First-principles data

CaCu2F8Sr (space group I-4)
functional: DD-r2SCANH
remark: doubtful
computed largest gap near E_F: 9.060 eV

CoFe3Pt4 (space group P4/mmm), (110) slab, 5.7 Å thick
functional: PBEsol
electronic DOS in a window of about ±0.2 eV centered on the Fermi energy: 1.159 states/eV per atom
DOS spin polarization near E_F: -50.86 %
max. atomic spin moment m_s: 3.184 Bohr magnetons

bcc elemental sodium, (111) slab, 4.8 Å thick
functional: r²SCAN
surface energy σ: 0.26 J/m^2
experimental value: Na (bcc, Im-3m): mean surface energy 0.273 J/m² (polycrystal, ultrasonic measurement)

Au2HgSSeSiTe2 (space group Cm)
functional: LDA
remark: doubtful: the gap is so narrow that the bands may be crossed or inverted
computed electronic band gap: 0.13 eV

InGaS3 (space group Cmc21), sheet, 1 layer
functional: PBEsol+D3(BJ)
IP: 6.64 eV

Ge2Pd7Sn (space group I4/mmm), (100) slab, 4.0 Å thick
functional: r²SCAN
remark: doubtful
electronic DOS in a window of about ±0.2 eV centered on the Fermi energy: 0.415 states/eV per atom

AuBi (space group Fddd), (010) surface, 9.1 Å film
functional: HISS
remark: doubtful: it includes the strain energy of another functional's geometry
surface energy σ: 0.52 J/m^2

Ga3In5Se7Te (space group Pm), neutral gallium-on-selenium antisite defect (site 4 of 7), 32-atom simulation cell
functional: rVV10
computed occupied-unoccupied gap: 0.000 eV